Computed values

Crystal; Space group; Method; Remark; Net moment [μB/atom]
CuBS₂; Pna2₁; r2SCANh; -; 0.0
Pb2Mn3O8; C2/m; r2SCAN+U+rVV10; -; 0.7
Sc₃Ni₄Ge₄; Immm; r2SCAN meta-GGA; -; 0.0
EuGdN₂; P4/mmm; r2SCAN meta-GGA; -; 3.2
LiCuNbO₄; C2/c; r2SCAN meta-GGA; -; 0.0
FePO4; P2; r2SCAN meta-GGA; -; 0.0
LaRhP; I-4m2; DFT (PBE); -; 0.0
La4Mn2PdRhO12; P-1; r2SCAN+U; -; 0.5
NiBrCl; R3m; DFT (PBE); -; 0.0
PrB2O4Cl; P-1; r2SCAN meta-GGA; 4f moments left out; 0.0
Rb₄K₂Xe₃Te₃; I4/mmm; r2SCAN meta-GGA; -; 0.0
V₂As₃; C2/m; r2SCAN meta-GGA; the magnetic order is undecided; 0.5